crystal	space group	method	remark	hole effective mass m_h* harmonically averaged over directions [m0]
rhombohedral LiBiO3	R-3	r²SCAN+rVV10	doubtful	2.577
monoclinic MgCdI4	C2/m	r²SCAN+D4	doubtful	0.894
AsPV2O8	Amm2	LDA+U	doubtful	2.885
orthorhombic Sc3In2N5	Immm	r²SCAN	-	0.459